DFT results

According to r2SCAN+rVV10//rev-vdW-DF2, splitting of SiHCH3* into co-products CH3* and SiH* on the (110) face of molybdenum (remark: not checked against measurements) has a reaction energy relative to isolated adsorbed species, without coadsorbate interactions of -0.10 eV.
According to harmonic transition-state theory on r2SCAN+rVV10//rev-vdW-DF2, the reaction cyclo[C(C(C)(CH2))CHCHC(CH2)CHCH]* + O* → cyclo[C(C(C)(CH))CHCHC(CH2)CHCH]* + OH* on Ru(0001) (remark: the same calculation in rev-vdW-DF2 missed its lab check on barriers) has a log10 of the forward rate constant in s⁻¹ at 200 °C, per site at unit coverages of -5.1, a log10 of the forward rate constant in s⁻¹ at 300 °C, per site at unit coverages of -1.8, a log10 of the forward rate constant in s⁻¹ at 400 °C, per site at unit coverages of 0.4 and a log₁₀(k_−1/s⁻¹), reverse step, per site with θ = 1 for each reacting adsorbate, T = 300 °C of 4.8.